DFT results

We ran r2SCAN on a monoclinic La3Si2O(010) slab (#15) and found that its specific surface energy is 0.73 J/m^2. We ran r2SCAN on an orthorhombic ScAlN2(110) slab (#26) and found that its specific surface energy is 1.72 J/m^2. We ran r2SCAN on an orthorhombic Zr3GaC(011) slab (#63) and found that its specific surface energy is 1.85 J/m^2. When a tetragonal Cu2BeSnS4(111) slab (#121) is calculated with r²SCAN+rVV10 (remark: may be polar), the specific surface energy is 0.70 J/m^2. When a hexagonal Co3GaGe2(10-10) slab (#191) is calculated with r2SCAN, the specific surface energy is 1.73 J/m^2. When the (201) surface of TiW2Ge6 (C222) is calculated with r2SCAN, the specific surface energy is 1.21 J/m^2. We ran r²SCAN+U on a triclinic BaCr2(P2O7)2(010) slab (#2) and found that its specific surface energy is 0.79 J/m^2. We ran r2SCAN on the (011) surface of CaUPt2Ge2 (Imm2) and found that its specific surface energy is 1.06 J/m^2. We ran r2SCAN on a monoclinic Fe8Co2Ga(40-1) slab (#12) and found that its specific surface energy is 2.46 J/m^2. When a hexagonal LaZn5(21-32) slab (#191) is calculated with r2SCAN, the specific surface energy is 1.18 J/m^2. When a tetragonal In5Bi2Te(310) slab (#140) is calculated with r²SCAN+rVV10, the specific surface energy is 0.43 J/m^2. We ran r2SCAN on a cubic In3Al5O12(100) slab (#230) (remark: may be polar) and found that its specific surface energy is 2.03 J/m^2. When an orthorhombic Cu2CdSnTe2Se2(001) slab (#42) is calculated with r²SCAN+rVV10, the specific surface energy is 0.40 J/m^2. When a marcasite iron ditelluride(010) slab (#58) (NM calculation) is calculated with r2SCAN, the specific surface energy is 0.95 J/m^2. We ran r2SCAN on the (111) surface of K3EuV2O8 (P21/m) and found that its specific surface energy is 0.49 J/m^2. When an orthorhombic KNd(CO3)2(102) slab (#31) is calculated with r²SCAN+rVV10, the specific surface energy is 0.63 J/m^2.